Relaxed structures from a DFT study of atomic N adsorbed on GaN(0001), with H on three in four of the top Ga atoms

They can include metastable forms and reference structures, such as a clean host or a free molecule. Learned potentials proposed many of the starting structures, and made any amorphous part.

A slab (Ga48H18N49, net moment 1 μB), relaxed in r2SCAN+rVV10 with the first 57 atoms held:
115
Lattice="11.0056 0 0 -5.5028 9.5311 0 0 0 28" pbc="T T F"
H 1.828 0.011 5
H -0.904 1.589 5
H 1.828 3.166 5
H 7.331 3.188 5
H 4.598 4.766 5
H 7.331 6.343 5
H 1.828 6.365 5
H -0.904 7.943 5
H 1.828 9.52 5
N 7.339 0.003 6.02
N 4.586 1.589 5.953
N 10.085 1.589 6.02
N 1.836 3.18 6.02
N 7.339 3.174 6.02
N -0.917 4.766 5.953
N 4.582 4.766 6.02
N -3.667 6.357 6.02
N 1.836 6.351 6.02
N -0.921 7.943 6.02
N 4.586 7.943 5.953
N -3.667 9.528 6.02
Ga 3.708 0.068 6.603
Ga 0.917 1.589 6.64
Ga 6.341 1.589 6.603
Ga 3.708 3.109 6.603
Ga -1.795 3.245 6.603
Ga 0.839 4.766 6.603
Ga 6.42 4.766 6.64
Ga -1.795 6.286 6.603
Ga 3.708 6.422 6.603
Ga 0.917 7.943 6.64
Ga 6.341 7.943 6.603
Ga 3.708 9.463 6.603
N 3.668 0 8.559
N 9.171 0 8.559
N 0.917 1.589 8.559
N 6.42 1.589 8.559
N -1.834 3.177 8.559
N 3.668 3.177 8.559
N 0.917 4.766 8.559
N 6.42 4.766 8.559
N -1.834 6.354 8.559
N 3.668 6.354 8.559
N -4.586 7.943 8.559
N 0.917 7.943 8.559
Ga 1.834 0 9.197
Ga 7.337 0 9.197
Ga -0.917 1.589 9.197
Ga 4.586 1.589 9.197
Ga 1.834 3.177 9.197
Ga 7.337 3.177 9.197
Ga -0.917 4.766 9.197
Ga 4.586 4.766 9.197
Ga -3.668 6.354 9.197
Ga 1.834 6.354 9.197
Ga -0.917 7.943 9.197
Ga 4.586 7.943 9.197
N 1.833 0.002 11.135
N 7.341 0 11.136
N -0.896 1.587 11.137
N 1.819 3.163 11.14
N 7.323 3.192 11.127
N -0.919 4.763 11.149
N 4.582 4.768 11.129
N -3.661 6.347 11.143
N 1.826 6.361 11.128
N -0.907 7.925 11.134
N 4.583 1.592 11.158
N 4.588 7.949 11.171
Ga 9.159 3.151 11.725
Ga 9.164 0.039 11.796
Ga 6.445 1.593 11.767
Ga 3.643 3.204 11.773
Ga 0.929 4.766 11.779
Ga 6.408 4.777 11.818
Ga 3.647 6.337 11.768
Ga -1.835 6.354 11.817
Ga -4.552 7.94 11.783
Ga 0.921 7.946 11.824
Ga -1.838 9.496 11.755
Ga 0.921 1.576 11.858
N 8.937 3.354 13.619
N 6.415 1.589 13.723
N 3.637 3.203 13.736
N 0.955 4.778 13.71
N 6.348 4.811 13.726
N 3.642 6.347 13.726
N -4.554 7.939 13.747
N 0.936 7.961 13.735
N -1.806 9.495 13.7
N 9.172 0.033 13.751
N 0.975 1.532 13.776
N -1.839 6.408 13.787
Ga 4.559 1.592 13.993
Ga 4.59 7.934 14.016
Ga -0.859 4.868 14.237
Ga 7.334 0.003 14.49
Ga 1.8 3.163 14.495
Ga 7.151 3.229 14.484
Ga 4.555 4.787 14.495
Ga 7.317 6.33 14.509
Ga 1.826 6.387 14.481
Ga -0.862 7.972 14.506
Ga -3.59 9.501 14.5
Ga -0.669 1.239 14.808
N -1.289 3.065 14.758
H 7.352 0.061 16.037
H 1.799 3.197 16.043
H 7.237 3.182 16.022
H 4.531 4.777 16.041
H 1.818 6.348 16.029
H -3.458 9.451 16.038
H 7.317 6.317 16.056
H -0.868 7.993 16.053
H 10.514 0.6 16.206

A slab (Ga48H18N49, net moment 1 μB), relaxed in r2SCAN+rVV10 with the first 57 atoms held:
115
Lattice="11.0056 0 0 -5.5028 9.5311 0 0 0 28" pbc="T T F"
H 1.828 0.011 5
H -0.904 1.589 5
H 1.828 3.166 5
H 7.331 3.188 5
H 4.598 4.766 5
H 7.331 6.343 5
H 1.828 6.365 5
H -0.904 7.943 5
H 1.828 9.52 5
N 7.339 0.003 6.02
N 4.586 1.589 5.953
N 10.085 1.589 6.02
N 1.836 3.18 6.02
N 7.339 3.174 6.02
N -0.917 4.766 5.953
N 4.582 4.766 6.02
N -3.667 6.357 6.02
N 1.836 6.351 6.02
N -0.921 7.943 6.02
N 4.586 7.943 5.953
N -3.667 9.528 6.02
Ga 3.708 0.068 6.603
Ga 0.917 1.589 6.64
Ga 6.341 1.589 6.603
Ga 3.708 3.109 6.603
Ga -1.795 3.245 6.603
Ga 0.839 4.766 6.603
Ga 6.42 4.766 6.64
Ga -1.795 6.286 6.603
Ga 3.708 6.422 6.603
Ga 0.917 7.943 6.64
Ga 6.341 7.943 6.603
Ga 3.708 9.463 6.603
N 3.668 0 8.559
N 9.171 0 8.559
N 0.917 1.589 8.559
N 6.42 1.589 8.559
N -1.834 3.177 8.559
N 3.668 3.177 8.559
N 0.917 4.766 8.559
N 6.42 4.766 8.559
N -1.834 6.354 8.559
N 3.668 6.354 8.559
N -4.586 7.943 8.559
N 0.917 7.943 8.559
Ga 1.834 0 9.197
Ga 7.337 0 9.197
Ga -0.917 1.589 9.197
Ga 4.586 1.589 9.197
Ga 1.834 3.177 9.197
Ga 7.337 3.177 9.197
Ga -0.917 4.766 9.197
Ga 4.586 4.766 9.197
Ga -3.668 6.354 9.197
Ga 1.834 6.354 9.197
Ga -0.917 7.943 9.197
Ga 4.586 7.943 9.197
N -0.902 1.587 11.137
N 4.57 1.599 11.137
N -0.909 4.765 11.128
N 4.578 4.761 11.134
N 1.817 6.341 11.147
N -3.668 6.353 11.126
N -0.892 7.982 11.109
N -3.672 9.53 11.149
N 1.842 9.519 11.13
N 1.823 3.179 11.153
N 7.332 3.173 11.161
N 4.595 7.936 11.184
Ga -1.803 6.391 11.698
Ga 3.667 0.01 11.813
Ga 9.165 0.024 11.783
Ga 6.391 1.546 11.757
Ga 0.929 1.588 11.84
Ga -1.802 3.175 11.752
Ga 3.652 3.178 11.829
Ga 6.397 4.785 11.756
Ga 3.638 6.324 11.783
Ga -4.544 7.939 11.801
Ga 0.924 7.938 11.819
Ga 0.906 4.759 11.851
N -1.785 6.449 13.571
N 3.656 0.021 13.735
N 9.189 0.009 13.746
N 6.412 1.537 13.717
N -1.828 3.171 13.725
N 6.414 4.762 13.726
N 3.64 6.325 13.745
N 0.938 7.954 13.733
N 0.917 1.573 13.759
N 3.64 3.214 13.754
N 0.838 4.77 13.817
N -4.534 7.87 13.83
Ga 7.318 3.134 13.981
Ga 4.593 7.915 14.033
Ga -1.043 4.844 14.324
Ga -3.524 6.253 14.335
Ga -0.894 7.994 14.408
Ga 1.862 0.021 14.514
Ga -0.882 1.584 14.492
Ga 4.551 1.611 14.485
Ga 1.807 3.174 14.513
Ga 4.565 4.753 14.496
Ga 1.789 6.366 14.504
Ga 1.841 9.501 14.492
N -2.396 5.37 15.843
H 7.385 0.025 16.04
H 10.026 1.653 16.041
H 4.702 4.85 16.043
H -0.958 7.858 15.965
H 1.803 3.175 16.066
H 1.845 6.387 16.055
H -3.677 9.483 16.066
H -1.971 6.103 16.411
H 8.225 4.694 16.5
